First-principles data

At the DFT (r2SCAN) level, HfZr7AgAl2Pb4N4 (Pm) shows a magnetization M of 0.00 μB/atom.
According to r2SCAN+U+rVV10, a (001)-oriented surface of triclinic CuO (P-1) has an ionization potential (IP) of 5.50 eV. In experiments on CuO (C2/c), the ionisation energy is 5.34 eV (photoemission threshold).
At the r2SCAN+U+rVV10 level, monoclinic CsMoReO7 (Cc) shows a modulus of rigidity of 16 GPa and a Young's modulus (Y) of 42 GPa.
According to DFT (r2SCAN), a (100)-oriented surface of orthorhombic CoAlO3 (Pna2_1) (NM calculation) has a specific surface energy of 2.40 J m⁻².